First-principles data

1. bare CoSi2(111), ending in a Si-Co-Si trilayer, ordered monolayer of the amine C4H11N (R-NH2 → RNH2*, R = butyl), molecules packed at 3.28 per nm², 2 to a cell: rev-vdW-DF2 (remark: not every molecule is bonded to the surface) number of gauche bonds in the tails 0 per cell, mean number of bonds to the surface 0.5 per molecule, bond length from the molecule's N to the surface's Si 1.93 Å
2. unpassivated (110) face of rutile-structured GeO2, ordered monolayer of the amine C4H11N (R-NH2 → RNH2*, R = butyl), molecules packed at 3.74 per nm², 2 to a cell: rev-vdW-DF2 (remark: sensitive to the slab's thickness) number of gauche bonds in the tails 0 per cell, mean number of bonds to the surface 1 per molecule, mean bond length from the molecule's N to the surface's Ge 2.12 Å
3. pristine Al(111), ordered monolayer of the phosphonic acid C4H11O3P (R-PO(OH)2 → RPO3H* + ½ H2, R = butyl), molecules packed at 4.84 per nm², 1 to a cell: rev-vdW-DF2 number of gauche bonds in the tails 0 per cell, mean number of bonds to the surface 2 per molecule, mean bond length from the molecule's O to the surface's Al 1.96 Å
4. bare m-ZrO2(001) surface, ordered monolayer of the sulfonic acid C8H18O3S (R-SO3H → RSO3* + H*, R = octyl, H* on a surface anion), molecules packed at 2.48 per nm², 2 to a cell: rev-vdW-DF2 (remark: includes a rearrangement of the surface) number of gauche bonds in the tails 0 per cell, mean number of bonds to the surface 2 per molecule, mean bond length from the molecule's O to the surface's Zr 2.23 Å
5. pristine Ir(111), ordered monolayer of the carboxylic acid C5H10O2 (R-COOH → RCOO* + ½ H2, R = butyl), molecules packed at 3.93 per nm², 1 to a cell: rev-vdW-DF2 number of gauche bonds in the tails 0 per cell, mean number of bonds to the surface 2 per molecule, mean bond length from the molecule's O to the surface's Ir 2.12 Å
6. unpassivated (010) face of β-Ga2O3, ordered monolayer of the amine C12H27N (R-NH2 → RNH2*, R = dodecyl), molecules packed at 2.91 per nm², 2 to a cell: rev-vdW-DF2 (remark: includes a rearrangement of the surface) number of gauche bonds in the tails 0 per cell, mean number of bonds to the surface 1 per molecule, mean bond length from the molecule's N to the surface's Ga 2.05 Å
7. pristine Pt(111), ordered monolayer of the phosphonic acid C12H24F3O3P (R-PO(OH)2 → RPO3H* + ½ H2, R = 12,12,12-trifluorododecyl), molecules packed at 4.28 per nm², 2 to a cell: rev-vdW-DF2 number of gauche bonds in the tails 0 per cell, mean number of bonds to the surface 2 per molecule, mean bond length from the molecule's O to the surface's Pt 2.17 Å
8. bare rutile SnO2(110), ordered monolayer of the alcohol C4H10O (R-OH → RO* + H*, R = butyl, H* on a surface anion), 3.11 molecules per nm², 2 per cell: rev-vdW-DF2 (remark: sensitive to the slab's thickness) number of gauche bonds in the tails 0 per cell, mean number of bonds to the surface 1 per molecule, mean bond length from the molecule's O to the surface's Sn 2.07 Å